First-principles data

Calculations on aluminum at the mercury position (site 2 of 4) in orthorhombic ordered HgS0.125Te0.875 in No. 42 (1-in-16 replacement) with HSE (remark: doubtful) yield a substitution energy E_sub of -0.52 eV.
Calculations on tantalum at the selenium position (site 1 of 2) in γ-gallium selenide in No. 160 (doped with 25% tantalum) with HSE yield a calculated highest occupied to lowest unoccupied eigenvalue gap of 0.000 eV.
With vdW-DF, we obtain for the (001) surface of Ba4InO in I41/a (13.5 Å film) a WF of 0.41 eV.
With GGA-PBEsol, we obtain for lead at the bismuth position in trigonal Ni2In2Bi in No. 156 (1-in-6 replacement) a mean density of states in a window of roughly ±0.4 eV centred on E_F of 0.489 states/eV per atom.